r2SCAN+rVV10 run on calcium-doped tetragonal ZrO2 (space group P42/nmc) with Ca on 3.12% of its cation sites and compensating vacancies on 1.56% of its O sites, clamped to the polar phase's (001) plane at +1% biaxial strain, in its own lowest orientation, one quasi-random Zr31CaO63 cell (remark: this method missed its lab check) finished: mean static k value at fixed strain = 63.2, static ε^S_33 in the film frame, with the fourfold axis in the film plane = 82.0, smallest principal component of the clamped static dielectric tensor = 19.0, intermediate principal value of the clamped static dielectric tensor = 74.0, highest principal static k value at fixed strain = 96.5
optB88-vdW//r2SCAN+rVV10 run on bare Cu(111), HfCl4 adsorbed on a full inhibitor layer of 1-octanethiol (bound by OctSH → C8H17S* + ½ H2; 6.1 per nm²), 1.48 nm² cell (remark: not checked against measurements) finished: ΔE_ads for the molecularly adsorbed state (negative = stable) = -0.45 eV
rev-vdW-DF2 run on the reaction CH3CO* → CH3C* + O* on Co/Si-terminated CoSi2(110) (remark: not checked against measurements) finished: energy of reaction with all species adsorbed separately = -1.15 eV
r²SCAN run on Al substituting for Sc at the metastable form of the coincidence interface of Al3Sc(111) with N-terminated wurtzite AlN(000-1), substituting on the most open Sc site, one antisite atom per 1.16 nm², matched at 4:13 surface cells, rotated by 13.9°, AlN strained by 3.2% and 3.2% (remark: not checked against measurements; an idealized interface, with no sites tried inside the AlN; the clean interface may be only metastable) finished: ΔE_seg from a substitutional site in bulk Al3Sc (negative = attractive) = -0.72 eV
LAK on r2SCAN geometries run on amorphous multicomponent oxide with In, Ga and Zn cations in a mole ratio of 5:1:6, O atom (bonded to 2 In and 2 Zn; 2.84 Å from the defect) at an O vacancy (charge +2; the missing O was bonded to 2 In and 1 Ga; nearest metals In at 2.2 Å, Ga at 2.5 Å, Zn at 3.2 Å, Zn at 3.3 Å and In at 3.3 Å) (remark: such values missed their lab check; a learned potential made the glass; includes a lasting rearrangement of the glass) finished: ¹⁷O quadrupole coupling C_Q (eQV_zz/h) = 2.86 MHz
r2SCAN+rVV10//rev-vdW-DF2 run on adsorbed Ta(CH3)2 + adsorbed H → adsorbed Ta(CH3) + adsorbed CH4 on Si-terminated TaSi2(10-12) (remark: the same calculation in rev-vdW-DF2 missed its lab check) finished: activation barrier from reactants adsorbed at infinite separation = 0.91 eV
rev-vdW-DF2 run on CCHCH(O)CCC adsorbed on Mo(110) finished: smallest bond length between C of the adsorbate and Mo of the surface = 2.03 Å, smallest bond length between O of the adsorbate and Mo of the surface = 2.13 Å, r_max(C–C), adsorbate-internal bonds = 1.53 Å, length of the C–H bond in the adsorbed state = 1.10 Å, length of the C–O bond in the adsorbed state = 1.45 Å
r2SCAN+rVV10 run on polar o-HfO2 with 6.25% of the cations replaced by Er and 1.56% of the O sites left vacant as compensation, stress-free, one quasi-random Hf30Er2O63 cell, lowest unconstrained path found for polarization reversal in 32 formula units (remark: 4f levels left out) finished: volume per cation site at the transition state = 33.18 Å³, calculated band-gap energy (at the transition state) = 3.76 eV